Simulation summary

- AuPbBi (No. 156): RPA@r2SCAN (remark: doubtful: it includes the strain energy of another functional's geometry) formation energy 0.0 eV/atom
- CSe$_2$ (carbon diselenide) (No. 60), external pressure of 6 GPa: SG4 (remark: doubtful) hole effective mass (harmonic mean over directions) 0.357 m_e
- Sr$_2$AuO$_2$I (No. 166): DFT-r2SCAN elastic constant C$_{33}$ 83.14 GPa, elastic constant C$_{44}$ 13.49 GPa, Poisson's ratio (Hill) 0.335, aggregate compressional wave velocity V$_P$ 3.528 km/s, polycrystalline shear wave velocity 1.756 km/s, Debye temperature from elastic constants 200.7 K
- Pb$_2$FeNbO$_6$ (No. 225): LAK (remark: not the ground state) maximum atom-resolved spin moment 4.175 μ_B; vs experiment: PbFe0.5Nb0.5O3 (alloy, rhombohedral perovskite, R3): ordered moment 2.55 μB (polycrystal, for Fe, 4.2 K, neutron diffraction)
- BeMnO$_2$ (No. 122), cell parameters taken from BeMgO$_2$: PBEsol+U+SOC computed band gap 1.7 eV
- Cu$_3$Al$_5$ (No. 12), external pressure of 8 GPa: DFT-PBEsol DOS near E$_F$ (about ±0.2 eV) 0.320 states/eV per atom
- MgLa$_2$Co$_2$ (No. 65), ε_[001] = -2.4%, uniaxial: BEEF-vdW DOS near E$_F$ (about ±0.2 eV) 1.213 states/eV per atom, spin polarization around the Fermi energy -36.01 %, maximum atom-resolved spin moment 0.835 μ_B
- VPtSe2Te2 (P-3m1), on the lattice of TaPtSe2Te2: DFT-HSE06 magnetization M 0.3 Bohr magnetons per atom
- Ta$_5$WMo$_4$ (No. 123): r2SCAN+rVV10 computed band gap 0.0 eV
- AlNb$_2$Mo (No. 71): PET-OMat-S (machine-learned potential) incompressibility 161 GPa
- TaTiCo$_3$Cu (No. 160): AM05 (remark: doubtful: it includes the strain energy of another functional's geometry) formation energy -0.2 eV/atom
- RbSrSb (P63/mmc): DFT-r2SCAN computed band gap 0.9 eV